Relaxed structures from a DFT study of the reaction AlH(CH3)2* → Al(CH3)2* + H* on Al/Ir-terminated IrAl(110) precovered with 7.8 CH3 per nm²

They can include metastable forms and reference structures, such as a clean host or a free molecule. Learned potentials proposed many of the starting structures, and made any amorphous part.

A slab (Al32C8H24Ir32), relaxed in rev-vdW-DF2 with the first 32 atoms held:
96
Lattice="10.4141 0 0 -3.4714 9.8185 0 0 0 25" pbc="T T F"
Ir 0.868 1.227 6
Al 3.471 1.227 6
Ir 6.075 1.227 6
Al 8.678 1.227 6
Al 0 3.682 6
Ir 2.603 3.682 6
Al 5.207 3.682 6
Ir 7.81 3.682 6
Ir -0.868 6.136 6
Al 1.736 6.136 6
Ir 4.339 6.136 6
Al 6.943 6.136 6
Al -1.736 8.591 6
Ir 0.868 8.591 6
Al 3.471 8.591 6
Ir 6.075 8.591 6
Al 0 0 8.126
Ir 2.603 0 8.126
Al 5.207 0 8.126
Ir 7.81 0 8.126
Ir -0.868 2.455 8.126
Al 1.736 2.455 8.126
Ir 4.339 2.455 8.126
Al 6.943 2.455 8.126
Al -1.736 4.909 8.126
Ir 0.868 4.909 8.126
Al 3.471 4.909 8.126
Ir 6.075 4.909 8.126
Ir -2.603 7.364 8.126
Al 0 7.364 8.126
Ir 2.603 7.364 8.126
Al 5.207 7.364 8.126
Ir 6.064 1.235 10.196
Ir 2.621 3.669 10.194
Al 5.219 3.699 10.249
Ir 7.86 3.655 10.241
Ir -0.828 6.112 10.2
Ir 4.315 6.157 10.183
Al 6.96 6.161 10.226
Ir 0.863 8.587 10.201
Ir 6.029 8.625 10.2
Ir 0.844 1.219 10.253
Al 3.476 1.218 10.313
Al 8.673 1.23 10.32
Al 0.007 3.657 10.32
Al 1.714 6.147 10.316
Al -1.714 8.564 10.297
Al 3.436 8.582 10.296
Ir 6.065 5 12.202
Al 6.911 2.447 12.333
Ir 7.797 7.354 12.257
Al 1.785 2.452 12.362
Ir 4.398 2.557 12.382
Ir 0.874 4.858 12.377
Al -1.692 4.962 12.378
Al 3.476 4.955 12.394
Ir 2.527 7.361 12.365
Al 5.189 7.387 12.444
Ir -0.841 9.816 12.406
Al 1.686 9.793 12.391
Ir 4.264 9.784 12.383
Al 6.929 9.783 12.427
Ir 9.485 2.415 12.512
Al -0.076 7.289 13.227
C 8.427 3.414 14.225
C -0.23 1.345 14.315
H 8.199 4.507 14.292
C 3.334 6.805 14.337
H 0.25 0.339 14.368
C 7.24 0.085 14.492
C 4.68 2.747 14.522
H 7.454 2.974 14.518
C 1.237 4.427 14.468
C 2.688 0.222 14.558
H 3.51 5.74 14.584
H 4.277 7.305 14.627
H 1.999 3.664 14.703
H 0.497 1.982 14.835
H 5.328 3.593 14.796
H 2.802 9.455 14.773
H 7.244 1.106 14.893
H 9.29 1.237 14.931
H 2.515 1.258 14.867
H 0.301 4.089 14.919
H 5.104 1.83 14.954
H 3.711 2.914 15.012
H 1.541 5.341 14.981
H 2.564 7.158 15.04
H 4.539 9.332 15.029
H -1.536 9.404 15.034
H 0.194 9.752 14.967
H 9.098 3.236 15.072
C -0.449 7.057 15.197
H -0.486 5.99 15.455
H -1.429 7.486 15.453
H 0.3 7.531 15.855
